First-principles data

Calculations on the mean line of the regular O atoms inside the amorphous Al2O3 in a stack of Al₂O₃/Al₀.₂₅Ga₀.₇₅N(0001) with PBEsol ΔSCF on HSE06 geometries (remark: one small model of the interface; the glass has partly ordered) yield an O 1s core-level energy below the Al₀.₂₅Ga₀.₇₅N valence band maximum, with one-point calibration to experiment of 529.88 eV.
Calculations on an O atom (bonded to 1 In and 2 Ga; 3.46 Å from the defect) at interstitial H (charge -1; as a hydroxyl; nearest metals Ga at 2.4 Å, In at 2.5 Å, In at 2.8 Å, In at 3.2 Å and Zn at 3.3 Å) in amorphous InGaZnO₄ cooled from the melt at 3 K/ps with HSE06 on r2SCAN geometries (remark: such values missed their lab check; a learned potential made the glass; it may ionize in a larger cell; metals trap two of the electrons, and in HSE06 such forms are almost never as stable as charge +1; includes a lasting rearrangement of the glass) yield a ¹⁷O quadrupolar coupling constant C_Q of 5.15 MHz.
With r2SCAN meta-GGA, we obtain for the hcp Ti(0001) / L12 Al3Sc(111) junction (listed from the bottom up, matched at 4:1 surface cells, strained by up to 0.8%, close-packed rows parallel) (remark: an idealized interface) a Ti–Al₃Sc interlayer spacing (Ti bottom, Al₃Sc top) of 2.36 Å, a nearest-neighbor Ti-Al separation between the lower Ti and the upper Al₃Sc of 2.80 Å and a nearest-neighbor Ti-Sc separation between the lower Ti and the upper Al₃Sc of 3.01 Å.
With transition-state theory on r2SCAN-D4//PBE0-D3(BJ), we obtain for the gas-phase reaction B(OiPr)3 → B(OH)(OiPr)2 + propene (remark: not checked against measurements) a log10 of the high-pressure-limit unimolecular rate constant k∞ in s⁻¹ at 200 °C of -12.5, a log10 of the high-pressure-limit unimolecular rate constant k∞ in s⁻¹ at 300 °C of -7.8 and a log10 of the high-pressure-limit unimolecular rate constant k∞ in s⁻¹ at 400 °C of -4.6.
With r2SCAN meta-GGA, we obtain for an In atom (bonded to 6 O; to 5 O without the defect; 3.92 Å from the defect) at an O vacancy (charge +2; the missing O was bonded to 2 In and 1 Ga; nearest metals In at 2.1 Å, In at 2.2 Å, Ga at 2.2 Å, In at 3.2 Å and In at 3.9 Å) in amorphous In-Ga-Zn-O (In:Ga:Zn = 4:1:1) (remark: not checked against measurements; a learned potential made the glass; without the cell's charged background, about 0.2 eV higher per unit of positive charge; with the core hole its sign may differ) an initial-state In 1s core-level shift (CLS) from the mean In binding energy in the defect-free film of 0.45 eV and a change in the atom's initial-state In 1s binding energy on introducing the defect of 0.33 eV.
Calculations on the reaction [C4H9O3P]H* + HfCl4 → [C4H9O3P]HfCl3* + HCl at a full inhibitor layer of butylphosphonic acid (bound by BuPO3H2 → PC4H10O3* + ½ H2; 5.6 per nm²), less one molecule per cell, on clean TiN(100) surface (in-plane cell area 1.78 nm², pressure of the gas 10 Pa) with transition-state theory on r2SCAN+rVV10 (remark: not checked against measurements; an unconfirmed saddle; the separated products may be too high; with estimated vibrations) yield a log10 of net reaction events per site per second at 150 °C, disregarding competing reactions of -15.8, a log10 of net reaction events per site per second at 250 °C, disregarding competing reactions of -12.9 and a log10 of net reaction events per site per second at 350 °C, disregarding competing reactions of -11.0.
With HSE06+rVV10 on r2SCAN+rVV10 geometries, we obtain for one Cu atom on free-standing pristine monolayer 1T-HfS2 (remark: the same calculation in r2SCAN+rVV10 missed its lab check; may not be converged) an E_TS − E_free atom for penetration through the sheet of 0.39 eV.
With r2SCAN+rVV10, we obtain for bis(cyclopentadienyl)ruthenium adsorbed on clean ruthenium (0001) surface (A = 1.01 nm² per cell) (remark: crowded by its periodic images; the adsorbed molecule has a nearly broken bond) an energy of molecular adsorption, with negative values meaning bound of -2.71 eV.
With rev-vdW-DF2//r2SCAN+rVV10, we obtain for the reaction Br(g) → Br(surface) on Br/Ir(111) with 7.9 Br atoms nm⁻² adsorbed on the originally clean surface (surface area of 0.76 nm² per cell) (remark: r2SCAN+rVV10 missed its lab check) an integral reaction energy at this coverage, averaged from zero coverage of -2.73 eV.
Calculations on NbRuP (space group Pnma, no. 62) (r²SCAN geometry, b < a < c setting) with PBEsol + Boltzmann transport with a constant mean free path (remark: the same calculation in r2SCAN missed its lab check; so anisotropic that a polycrystal's value can lie far from the mean) yield an apparent carrier conc. n_Hall at 295 K (from magnitude of avg. R_H) of 5.11 ×10²² cm⁻³ and a μ_Hall/ℓ (T = 295 K, MFP ℓ in nm) of 0.313 cm²/Vs.
With r2SCAN meta-GGA, we obtain for interstitial boron at the (112)/[11̄0] symmetric tilt boundary in WSi₂ (C11b structure) (most stable site, solute coverage of 1 atom per 0.82 nm²) a distance from the B solute to the nearest W atom of 2.17 Å, a distance from the B solute to the nearest Si atom of 2.26 Å and a Voronoi atomic volume of segregated B of 11.3 Å3.
With r2SCAN meta-GGA, we obtain for an O atom (of a hydroxyl; neighbours Ga at 1.94 Å (which has 5 O), In at 2.26 Å (7 O); H at 0.975 Å; 0.97 Å from the defect) at interstitial H (charge -1; as a hydroxyl; nearest metals Ga at 2.4 Å, In at 2.6 Å, Zn at 2.7 Å, In at 2.7 Å and In at 2.9 Å) in amorphous In-Ga-Zn oxide (In:Ga:Zn = 3:1:2) (remark: such values missed their lab check; a learned potential made the glass; metals trap two of the electrons, and in HSE06 such forms are almost never as stable as charge +1; includes a lasting rearrangement of the glass) a ¹⁷O quadrupolar coupling constant C_Q of -6.52 MHz and an EFG asymmetry parameter η of 0.84.
With r2SCAN+rVV10, we obtain for H2 adsorbed on a full inhibitor layer of iodoethane (bound by EtI → C2H5* + I*; 2.7 per nm²) on bare Cu(111) (1.48 nm² cell) a closest H···H contact between the adsorbed molecule and the surface of 2.66 Å and a net Bader charge of the adsorbed molecule of 0.00 e.
Calculations on the reaction Mo(cyclo[CCHCHCHCHCH])(C6H6)* → Mo(C6H6)* + cyclo[CCHCHCHCHCH]* on Mo(321) with RPBE//rev-vdW-DF2 (remark: this method puts whole depositions too far uphill) yield a ΔE of reaction with adsorbates at infinite separation of 0.08 eV.
With rev-vdW-DF2 on r2SCAN+rVV10 geometries, we obtain for one Xe atom in amorphous Si₄O₅N₂ network (remark: not checked against measurements; a learned potential made the glass) an energy of solution at the energetically preferred site (w.r.t. the free gas, negative means bound, median of 5 model cells) of 0.38 eV.
Calculations on a (111) superlattice of perovskite SrTiO3 and SrZrO3 (1 and 3 cation planes in turn, stress-free, space group P21/c, pseudocubic axes a ≤ b ≤ c, single domain at 0 K and fixed strain) with r2SCAN+rVV10 with PBEsol's Born charges and ε∞ (remark: not checked against measurements; omits the quantum motion that keeps real SrTiO3 non-polar) yield a smallest eigenvalue of the static dielectric tensor of 44.3, a median eigenvalue of the static permittivity tensor ε_s of 52.6 and a largest principal component of the total (electronic + ionic) static dielectric tensor of 57.5.
Calculations on a C atom (bonded to 2 H, C and S) of intact adsorbed EtSH on pristine (010) facet of Pnma NiSi (smallest lattice constant b) (θ = 0.89 nm⁻²) with r2SCAN ΔSCF on r2SCAN+rVV10 geometries (remark: not checked against measurements; the thin slab distorts; the surface is metastable, as it has a lower form; at best metastable, as a reacted form is lower) yield a core-level C 1s binding-energy shift (relative to C bonded to 2 H, C and S in gaseous EtSH, after adding the adsorbate-free surface's work function) of -1.27 eV, an initial-state part of the C 1s shift (relative to C bonded to 2 H, C and S in gaseous EtSH, after adding the adsorbate-free surface's work function) of 1.06 eV and a final-state (screening) part of the C 1s shift (relative to C bonded to 2 H, C and S in gaseous EtSH, after adding the adsorbate-free surface's work function) of -2.33 eV.
Calculations on an O atom (neighbours Ga at 1.90 Å (which has 3 O), Zn at 1.99 Å (4 O), Zn at 2.04 Å (4 O), Zn at 2.13 Å (4 O); 3.44 Å from the defect) at an O vacancy (charge +1; the missing O was bonded to 1 Ga and 3 Zn; nearest metals Ga at 1.9 Å, Zn at 2.5 Å, Zn at 2.6 Å, Zn at 2.7 Å and Ga at 3.6 Å) in amorphous gallium-zinc oxide (1:1 Ga:Zn) with LAK on r2SCAN geometries (remark: not checked against measurements; a learned potential made the glass; this form is never the stable one in HSE06) yield an isotropic component of the ¹⁷O hyperfine tensor of -78.0 MHz, a smallest-magnitude principal value of the ¹⁷O hyperfine tensor of -66.0 MHz, an intermediate-magnitude principal value of the ¹⁷O hyperfine tensor of -66.0 MHz and a ¹⁷O hyperfine tensor eigenvalue of greatest magnitude of -103 MHz.
With r2SCAN meta-GGA, we obtain for Ti-substituted Pca2₁ Hf₀.₅Zr₀.₅O₂, 18.8% of cation sites (zero external stress, random alloy modelled by one Hf₁₃Zr₁₃Ti₆O₆₄ SQS) (remark: not checked against measurements; uncertain, as one strain is very soft) a K_VRH of 129 GPa and a Hill average of the shear modulus, μ_H of 85 GPa.
With LC-ωPBE-D3(BJ)/SMD//B3LYP-D4, we obtain for the aqueous oxidation of the Ge-Ge bond of GeH3-GeH3 (a cluster model of germanium) by HO2⁻ (etchant conc. 1 M, single-step oxidation, 3 added explicit H₂O) (remark: this method missed its lab check; ωB97M-V's barriers for Ge and SiGe are far above those from measured etch rates) a ΔG‡(25 °C, largest rise from reactants or any earlier minimum) of 150.5 kJ/mol and a base-10 logarithm of the per-bond Eyring rate in s⁻¹ at 25 °C and an etchant concentration of 1 mol L⁻¹ of -13.6.
With r2SCAN ΔSCF, we obtain for Ge on the Si site in 4H-silicon carbide (4H polytype, charge 0, on the Si site with 4 C at 1.89 to 1.90 Å, atom: C with 3 Si at 1.87 to 1.88 Å and 1 Ge at 1.96 Å, 2.0 Å from the defect) (remark: such values missed their lab check) a carbon 1s core-electron binding energy minus its value at the same site in the defect-free lattice of 0.04 eV, a C 1s core-level binding energy shift relative to the average over C sites in the perfect crystal of 0.07 eV, an initial-state contribution to the C 1s core-level shift relative to the same site in the perfect crystal of 0.13 eV and a core-hole screening component of the carbon 1s XPS chemical shift vs. the same crystallographic site in the defect-free crystal of -0.09 eV.
Calculations on AlH(hfac) adsorbed on Al-terminated θ-CuAl2(001) (hfac: hexafluoroacetylacetonate) with rev-vdW-DF2 yield a max. C-C bond length (adsorbate) of 1.52 Å and a r_max(C–F), adsorbate-internal bonds of 1.36 Å.
Calculations on the platinum silicide (101) surface (space group Pnma, no. 62) (outer planes as cut: Si/Pt2/Pt/Pt at depths of 0.0/0.2/1.7/1.8 Å, axes: 5.7 × 3.6 × 6.0 Å) with optB88-vdW//rev-vdW-DF2 (remark: not checked against measurements) yield a surface energy per unit area (at mid-range chemical potentials) of 1.61 J/m^2.
Calculations on the gas-phase oxidative addition NbCp(CO)3 + Si2H6 → Nb(SiH3)2Cp(CO)3 with ωB97X-D3(BJ) yield a distance between the formerly bonded Si atoms in the product of 4.77 Å, a MBO of the cleaved Si–Si bond in the product of 0.00, a r(Nb–Si) for the bond formed in the product of 2.65 Å, a MBO of the newly formed Nb–Si bond in the product of 0.76 and a Nb Hirshfeld charge (product) of 0.29 e.
Calculations on the reaction Nb(Cp)* → Nb* + (Cp)* on Si-terminated NbSi2(10-12) with RPBE//rev-vdW-DF2 (remark: this method puts whole depositions too far uphill; the surface itself rearranges) yield a ΔE of reaction with adsorbates at infinite separation of 2.32 eV.
With rev-vdW-DF2, we obtain for NH* on Al/Ru-terminated RuAl(110) (in-plane cell area 1.01 nm²) (remark: not checked against measurements) a mean reaction energy per adsorbate for forming the adlayer from NH₃(g) and H₂(g), at 1.0 nm⁻² of -0.56 eV, a mean reaction energy per adsorbate for forming the adlayer from NH₃(g) and H₂(g), at 3.9 nm⁻² of -0.57 eV, a mean reaction energy per adsorbate for forming the adlayer from NH₃(g) and H₂(g), at 5.9 nm⁻² of -0.52 eV, a mean reaction energy per adsorbate for forming the adlayer from NH₃(g) and H₂(g), at 7.9 nm⁻² of -0.45 eV, a mean reaction energy per adsorbate for forming the adlayer from NH₃(g) and H₂(g), at 9.9 nm⁻² of -0.38 eV and a mean reaction energy per adsorbate for forming the adlayer from NH₃(g) and H₂(g), at 11.8 nm⁻² of -0.32 eV.
Calculations on an ordered monolayer of the sulfonic acid C8H18O3S (R-SO3H → RSO3* + H*, R = octyl, H* on a surface anion) on bare α-Al2O3(0001) (3.41 molecules per nm², 2 per cell) with r2SCAN+rVV10 on rev-vdW-DF2 geometries (remark: not checked against measurements) yield an average reaction energy per adsorbate (uncoated surface and gas as reference, negative = favourable) of -3.59 eV.
Calculations on a Ga atom (bonded to 5 O; 2.97 Å from the defect) at an O vacancy (charge 0; the missing O was bonded to 3 Ga; nearest metals Ga at 1.4 Å, Ga at 1.6 Å, Ga at 2.1 Å, Ga at 3.0 Å and Ga at 3.4 Å) in amorphous form of Ga₂O₃ with HSE06 on r2SCAN geometries (remark: such values missed their lab check; a learned potential made the glass) yield a nuclear quadrupole coupling constant C_Q of ⁷¹Ga of 15.9 MHz.
With r2SCAN+rVV10, we obtain for SiMe3Cl adsorbed on bare monoclinic WO3(001) (coverage 0.92 per nm², intact) (remark: not checked against measurements) an E_ad (negative values indicate attraction to the surface) of -0.80 eV.
With r2SCAN ΔSCF, we obtain for a defect pair of C on the O site and C on the O site in monoclinic hafnium oxide (space group P2₁/c, no. 14) (charge 0, on the O site with 4 Hf at 2.14 to 2.25 Å and the O site with 3 Hf at 2.04 to 2.14 Å, atom: C with 1 C at 1.39 Å and 3 Hf at 2.16 to 2.39 Å, part of the defect) (remark: such values missed their lab check) a C 1s core-level binding energy shift relative to interstitial C in charge state +4 of -9.08 eV, an initial-state contribution to the C 1s core-level shift relative to interstitial C in charge state +4 of -7.77 eV and a final-state component of the C 1s CLS (vs. C_i with q = +4) of -1.31 eV.
Calculations on a pair of neutral Ne and As atoms in vacuum (lowest state found, a positive value means As is the positive end of the dipole) with scalar-relativistic r2SCAN yield a dipole moment at R = 0.45 Å of -0.95 D, a dipole moment at R = 0.5 Å of -0.20 D, a dipole moment at R = 0.6 Å of -3.99 D, a dipole moment at R = 0.7 Å of -4.28 D, a dipole moment at R = 0.8 Å of -4.31 D and a dipole moment at R = 0.9 Å of -4.35 D.
With HSE06 hybrid DFT, we obtain for a vacancy on N's site in wurtzite GaN (space group P63mc) (charge +3) (remark: a lower structure may have been missed; this charge state may not be the stable one) a vacancy–Ga distance (3 nearest Ga atoms) of 2.33 Å and a vacancy–Ga distance (4th nearest Ga atom) of 2.44 Å.